DFT-PBEsol predicts that MnGaB [No. 65] has a density of states within about 0.2 eV of the Fermi level of 0.491 states/eV per atom, a shear modulus (Hill average) of 113.6 GPa, a Young's modulus (Hill average) of 282.2 GPa, a Poisson's ratio (Hill average) of 0.242, a longitudinal speed of sound in a polycrystal of 6.901 km/s and a transverse speed of sound in a polycrystal of 4.023 km/s.
DFT-HSE06 predicts that NiAg2Al4 (100) [No. 107] (4.3 Å thick film) has a density of states within about 0.2 eV of the Fermi level of 0.312 states/eV per atom.